Computed values

Li₃N (P6/mmm) was studied in r2SCAN+D3(BJ), where its electron effective mass m* equals 0.34 m₀.

Within HSE03, HfSnO₄ (I4₁/amd) is found to have a calculated energy gap of 3.76 eV.

Within r2SCAN, Ba3HfPb2O9 (P4/mmm) is found to have a lattice parameter a of 4.250 Å and a unit cell dimension c of 12.74 Å.

Within PBE, the (112̄0) surface of CdHgTe₂ (R3m) (d_slab = 4.7 Å) is found to have an ionization potential (IP) of 5.24 eV.

Within PBEsol, a neutral N-on-C antisite in HfZr2CN2 (P-3m1) (24-atom cell, from the pure elements) is found to have a formation enthalpy of -1.94 eV.

Within PBE, a (001)-oriented film of LaTe (roughly 10 Å in thickness, outermost La sites occupied by Y) is found to have a nearest-neighbor distance averaged over all atoms of 3.076 Å, a geometric thickness (center to center of the outermost atoms) of 6.761 Å and a nearest-neighbour distance from a substitution site to the rest of the slab of 2.886 Å.

Within PBE, a neutral hydrogen interstitial defect (Hᵢ) in wurtzite GaP (gallium-rich, 36 atoms/cell) (remark: doubtful: it includes the strain energy of another functional's geometry) is found to have a formation enthalpy of 2.24 eV.

Within optB88-vdW, LiGaS2 (I-42d) (remark: doubtful: it includes the strain energy of another functional's geometry) is found to have a formation energy per atom of -1.20 eV/atom.

Within r2SCAN, the (112̄0) surface of MgHgSe₂ (R3m) (d_slab = 6.4 Å) is found to have an EA of 4.10 eV.

The (101) surface of BaMn₂As₂ (I4/mmm) (d_slab = 11.2 Å) was studied in PBE (remark: not the ground state), where its surface energy σ equals 0.79 J/m².

Within PBE, an antimony dopant on a germanium site (Sb(Ge)) in GeSi₇ (R3m) (1 of 4 replaced) (remark: doubtful: it includes the strain energy of another functional's geometry) is found to have a ΔE_sub of 1.17 eV.

Within PBEsol, the (110) surface of ScAlN₂ (P4/mmm) (d_slab = 6.4 Å) is found to have an ionization potential (IP) of 3.63 eV.

The (110) surface of NiCuAl2 (P4/mmm) (8.3 Å film) was studied in PBE, where its D(E) averaged from about 0.2 eV below to about 0.2 eV above EF equals 0.378 states/eV per atom.

ZrAlB₄ (Pmmm) (+1% in-plane biaxial strain, (001)-oriented (hexagonal parent {10-10})) was studied in LDA, where its D(E) averaged from about 0.4 eV below to about 0.4 eV above EF equals 0.175 states/eV per atom.

Within MACE-MPA-0 (machine-learned potential), a neutral vacant aluminum site (Va(Al)) (site 3 of 6) in Al₃As₂Sb (P3m1) (vs. pure elements, 48 atoms/cell) is found to have a formation enthalpy of 2.41 eV.

N substituting for O in Bi2O2S (I4/mmm) (1 in 10) was studied in PBEsol (remark: doubtful), where its ΔE_sub equals 4.06 eV.

Within MACE-MPA-0 (machine-learned potential), the (112̄0) surface of Hg₂ZnS₂Se (P3m1) (d_slab = 6.2 Å) is found to have a surface energy σ of 0.16 J/m².

A neutral vacant cadmium site (Va(Cd)) (site 1 of 4) in PdPtCd₄Zn₂ (Pmm2) (periodic cell with 32 atoms) was studied in PBE, where its D(E) averaged from about 0.4 eV below to about 0.4 eV above EF equals 0.348 states/eV per atom.

A neutral vacant tin site (Va(Sn)) in a sheet of SnSe₂ (supercell of 36 atoms at an in-plane biaxial strain of +1.5%) was studied in PBEsol, where its EA equals 5.28 eV.

Within LDA, a sheet of SbP (Aem2) (3 layers) (remark: doubtful) is found to have a work function φ of 4.21 eV.

Within r2SCAN, the (11-20) surface of Y3C2I (P-3m1) (3.7 Å film) (remark: doubtful: the gap is so narrow that the bands may be crossed or inverted) is found to have a calculated smallest direct gap of 0.123 eV.

Within PBE+D3(BJ), RbKSeBr₃Cl₃ (R3m) (remark: doubtful: the cell and its end members may not have kept one structure) is found to have an enthalpy of mixing ΔH_mix from the R3̄m end members K₂SeBr₃Cl₃ and Rb₂SeBr₃Cl₃ of 0.719 meV per atom.

Within RPBE, the (100) surface of HgZn₂Se₃ (Imm2) (d_slab = 8.2 Å) is found to have an EA of 4.05 eV.

Within LDA, a two-dimensional (2D) nanosheet of HfZrO₃Te (Pmm2) (number of layers: 2) (remark: doubtful) is found to have an ionization potential (IP) of 5.14 eV.